| Crystal | Symmetry | Method | Reflectance (450 nm) [%] | Reflectance (550 nm) [%] | Reflectance (633 nm) [%] | Reflectance (650 nm) [%] |
|---|---|---|---|---|---|---|
| orthorhombic CaGaAl2 | Pnma | DFT-r2SCAN | 58 | 56 | 53 | 52 |